* NbSn2S6 (R-3), sheet, 2 layers: r²SCAN+D3(BJ) mean distance to the nearest neighbour 2.466 Å, height between the outermost atoms 8.695 Å, mean spacing of the layers 5.846 Å
* (11-20)-oriented CuSrAs surface (P-6m2), 10.4 Å thick film: r2SCAN meta-GGA mean distance to the nearest neighbour 2.591 Å, distance between the film's outermost nuclei 8.482 Å, shortest distance between two atoms 2.302 Å
* (1 0 0)-oriented IrTaSr surface (P4/nmm), 4.5 Å thick film: r2SCAN meta-GGA mean distance to the nearest neighbour 2.649 Å, distance between the film's outermost nuclei 3.122 Å, shortest distance between two atoms 2.405 Å
* IrMnCl₆ (C2), freestanding sheet, layer count 2: r²SCAN+rVV10 mean distance to the nearest neighbour 2.338 Å, height between the outermost atoms 8.590 Å, mean spacing of the layers 5.734 Å
* (1 0 1)-oriented AlPd₂ surface (I4/mmm), 14.1 Å thick film: r2SCAN meta-GGA mean distance to the nearest neighbour 2.522 Å, distance between the film's outermost nuclei 12.98 Å, shortest distance between two atoms 2.445 Å
* (1 0 0)-oriented NbAgRb₂Se₄ surface (Fddd), 6.0 Å thick film: GGA-PBEsol mean distance to the nearest neighbour 2.681 Å, distance between the film's outermost nuclei 6.443 Å, shortest distance between two atoms 2.343 Å
* (1 0 0)-oriented Ru₂CaCP surface (Cmcm), 3.8 Å thick film: r2SCAN meta-GGA mean distance to the nearest neighbour 2.075 Å, distance between the film's outermost nuclei 2.179 Å, shortest distance between two atoms 1.819 Å
* (1 0 0)-oriented MnNb₈ surface (I4/mmm), 14.5 Å thick film: r2SCAN meta-GGA mean distance to the nearest neighbour 2.707 Å, distance between the film's outermost nuclei 12.71 Å, shortest distance between two atoms 2.549 Å
* ReSTe (P-1), freestanding sheet, layer count 3: HSE06+D3 mean distance to the nearest neighbour 2.431 Å, height between the outermost atoms 16.58 Å, mean spacing of the layers 6.560 Å
* (11-20)-oriented GaRhCaSr surface (R3m), 4.3 Å thick film: r2SCAN meta-GGA mean distance to the nearest neighbour 2.625 Å, distance between the film's outermost nuclei 3.025 Å, shortest distance between two atoms 2.388 Å
* TaSn2S2Se4 (C2/m), sheet, 2 layers: r²SCAN+D3(BJ) mean distance to the nearest neighbour 2.575 Å, height between the outermost atoms 9.113 Å, mean spacing of the layers 6.079 Å
* (0 1 0)-oriented Pd₄Te surface (Fdd2), 13.2 Å thick film: GGA-PBEsol mean distance to the nearest neighbour 2.580 Å, distance between the film's outermost nuclei 12.03 Å, shortest distance between two atoms 2.556 Å
* (1 1 0)-oriented TaNiO₄ surface (I4₁md), 9.3 Å thick film: HSE06 hybrid DFT mean distance to the nearest neighbour 1.880 Å, distance between the film's outermost nuclei 9.018 Å, shortest distance between two atoms 1.851 Å
* (1 1 0)-oriented Ni₂Ru₂Mo surface (I4mm), 3.7 Å thick film: r2SCAN meta-GGA mean distance to the nearest neighbour 2.429 Å, distance between the film's outermost nuclei 1.801 Å, shortest distance between two atoms 2.350 Å
* MnP-type PtGe (Pnma), (110) surface, 9.4 Å film: r2SCAN meta-GGA mean distance to the nearest neighbour 2.457 Å, distance between the film's outermost nuclei 8.637 Å, shortest distance between two atoms 2.395 Å
* (1 0 0)-oriented CoNb₅ surface (Cmmm), 9.1 Å thick film: r2SCAN meta-GGA mean distance to the nearest neighbour 2.681 Å, distance between the film's outermost nuclei 6.968 Å, shortest distance between two atoms 2.558 Å
* GeBiSbTe₄ (C2/m), freestanding sheet, layer count 2: r²SCAN+rVV10 mean distance to the nearest neighbour 2.981 Å, height between the outermost atoms 24.86 Å, mean spacing of the layers 13.93 Å
* rock-salt AgCl (Fm-3m), (001) surface, 13.6 Å film: r2SCAN meta-GGA mean distance to the nearest neighbour 2.748 Å, distance between the film's outermost nuclei 11.26 Å, shortest distance between two atoms 2.716 Å
* (1 0 0)-oriented MoWC surface (Pca2₁), 12.1 Å thick film: r2SCAN meta-GGA mean distance to the nearest neighbour 2.081 Å, distance between the film's outermost nuclei 10.74 Å, shortest distance between two atoms 2.024 Å
* (1 0 1)-oriented AlFeMn surface (P4/nmm), 10.7 Å thick film: GGA-PBEsol mean distance to the nearest neighbour 2.375 Å, distance between the film's outermost nuclei 9.518 Å, shortest distance between two atoms 2.270 Å
* Hf2CoSn (P21/m), (100) surface, 10.9 Å film: r2SCAN meta-GGA mean distance to the nearest neighbour 2.591 Å, distance between the film's outermost nuclei 9.927 Å, shortest distance between two atoms 2.516 Å
* InAlO3 (R3c), (11-20) surface, 5.1 Å film: HSE06 hybrid DFT mean distance to the nearest neighbour 1.903 Å, distance between the film's outermost nuclei 4.295 Å, shortest distance between two atoms 1.823 Å
* (1 0 0)-oriented TcCoSr₂O₆ surface (I4/m), 8.2 Å thick film: r2SCAN meta-GGA (remark: not the ground state) mean distance to the nearest neighbour 1.963 Å, distance between the film's outermost nuclei 8.219 Å, shortest distance between two atoms 1.712 Å
* GaGeSe (R-3m), freestanding sheet, 1L nanosheet: HSE06+D3 mean distance to the nearest neighbour 2.441 Å, height between the outermost atoms 7.931 Å, lattice constant a 3.873 Å